At the r2SCAN meta-GGA level, Sc3GeSe2 [Immm, no. 71] shows a bulk modulus of 84 GPa.

At the r2SCAN meta-GGA level, NiPdSi2 [Pmc21] shows a bulk modulus of 172 GPa.

According to r2SCAN meta-GGA, BeAg2SiO4 [C222_1, no. 20] has a bulk modulus of 140 GPa.

According to r2SCAN meta-GGA, rubidium bismuth oxide (RbBiO3) [Pm-3m, no. 221] has a bulk modulus of 102 GPa.

At the r2SCAN meta-GGA level, ScPtBe intermetallic [Cmcm, no. 63] shows a bulk modulus of 142 GPa.

At the r2SCAN meta-GGA level, calcium iron nitride (Ca6FeN5) [Pnma, no. 62] shows a bulk modulus of 83 GPa.

At the r²SCAN+U level, K2FeSe2O6 [R-3m, no. 166] shows a bulk modulus of 58 GPa.

At the r²SCAN+rVV10 level, NF3 [R3m, no. 160] shows a bulk modulus of 7 GPa.

According to r²SCAN+rVV10, calcium lead telluride (CaPb4Te5) [I4/mmm, no. 139] has a bulk modulus of 44 GPa.

According to r²SCAN+rVV10, rubidium potassium silver phosphide (Rb2KAg3P2) [R-3m, no. 166] has a bulk modulus of 28 GPa.

According to r2SCAN meta-GGA, CaHfV2O8 [I-4] has a bulk modulus of 151 GPa.

At the r2SCAN meta-GGA level, LiYBi2 [P4/nmm] shows a bulk modulus of 46 GPa.

According to r2SCAN meta-GGA, lithium lanthanum titanium telluride (LiLaTi2Te6) [Cmc2_1, no. 36] has a bulk modulus of 35 GPa.

At the r²SCAN+rVV10 level, tungsten molybdenum sulfide (W2MoS6) [P6_3/mcm, no. 193] shows a bulk modulus of 57 GPa.

At the r2SCAN meta-GGA level, strontium gallium oxide (Sr3Ga2O6) [I4/mmm, no. 139] shows a bulk modulus of 126 GPa.

At the r2SCAN meta-GGA level, Cd2ZnAlSi2As5S [P1] shows a bulk modulus of 68 GPa.

At the r²SCAN+rVV10 level, Mo2SiS6 [P-3m1, no. 164] shows a bulk modulus of 54 GPa.

At the r²SCAN+rVV10 level, actinium tin oxide (Ac5Sn3O) [P6_3/mcm, no. 193] shows a bulk modulus of 57 GPa.

According to r²SCAN+rVV10, rubidium praseodymium selenide (RbPrSe4) [I4/mcm, no. 140] has a bulk modulus of 37 GPa.

At the r2SCAN meta-GGA level, LiBO2 [P2_1, no. 4] shows a bulk modulus of 58 GPa.

At the r2SCAN meta-GGA level, iron telluride (Fe4Te5) [P2/c, no. 13] shows a bulk modulus of 15 GPa.

At the r2SCAN meta-GGA level, calcium cadmium hafnium oxide (CaCdHf2O6) [R3, no. 146] shows a bulk modulus of 148 GPa.

At the r²SCAN+rVV10 level, magnesium hafnium sulfide (MgHf3S6) [I4_1/amd, no. 141] shows a bulk modulus of 73 GPa.

According to r2SCAN meta-GGA, WRh2 intermetallic [Immm, no. 71] has a bulk modulus of 306 GPa.

At the r²SCAN+rVV10 level, Pr2OCl3 [C2/m] shows a bulk modulus of 40 GPa.

According to r²SCAN+U, potassium dysprosium copper oxide (KDy2CuO4) [P2/m, no. 10] has a bulk modulus of 97 GPa.

According to r²SCAN+rVV10, Al2GeSe [P-4m2, no. 115] has a bulk modulus of 64 GPa.

At the r2SCAN meta-GGA level, BaAg9 intermetallic [P-31m, no. 162] shows a bulk modulus of 59 GPa.

According to r²SCAN+rVV10, KGeNbO5 [P-1, no. 2] has a bulk modulus of 72 GPa.

According to r2SCAN meta-GGA, RhIrAl2 intermetallic [Fm-3m, no. 225] has a bulk modulus of 233 GPa.

According to r²SCAN+rVV10, thallium silver sulfide (TlAgS2) [I-42d, no. 122] has a bulk modulus of 57 GPa.

According to r2SCAN meta-GGA, CaNaCsI3Br [Cmc2_1, no. 36] has a bulk modulus of 11 GPa.